First-principles data

- m-ZrO₂, oxygen–hafnium defect pair (Oᵢ–Hf_Zr), charge -2, atom: O with 3 Zr at 2.09 to 2.19 Å and 5 O at 2.36 to 2.62 Å, part of the defect: HSE06 ΔSCF on r²SCAN geometries (remark: such values missed their lab check) O 1s core-level binding energy shift relative to the average over O sites in the perfect crystal -1.39 eV
- amorphous 2:1:3 indium-gallium-zinc oxide, O atom (of a hydroxyl; neighbours Zn at 1.97 Å (which has 4 O), In at 2.14 Å (6 O); H at 1.004 Å; 1.0 Å from the defect) at interstitial H (charge -1; as a hydroxyl; nearest metals Zn at 2.3 Å, In at 2.5 Å, Zn at 2.6 Å, In at 2.8 Å and In at 2.8 Å): r²SCAN ΔSCF (remark: a learned potential made the glass; it may ionize in a larger cell; metals trap two of the electrons, and in HSE06 such forms are almost never as stable as charge +1; without the cell's charged background, about 0.2 eV higher per unit of positive charge) O 1s XPS binding energy shift vs. the mean over O atoms in the defect-free film 0.63 eV
- bare anatase-phase TiO₂ (101) substrate, O atom (bonded to Mo) of intact adsorbed MoOCl4, adsorbed at an areal density of 0.86/nm²: PBEsol ΔSCF on r²SCAN+rVV10 geometries (remark: not checked against measurements; partly dissociated, with a bond stretched by over 18%; at best metastable, as a reacted form is lower) chemical shift ΔEb of the oxygen 1s binding energy relative to oxygen bonded to molybdenum in MoOCl₄ vapour -1.99 eV
- α-Al₂O₃, vacancy–calcium defect pair (v_Al–Ca_Al), charge -2, atom: O with 1 O at 1.49 Å, 2 Al at 1.87 to 1.93 Å and 1 Ca at 2.16 Å, 1.8 Å from the defect: HSE06 ΔSCF on r²SCAN geometries (remark: such values missed their lab check) ΔBE(O 1s) vs. defect-free bulk 1.68 eV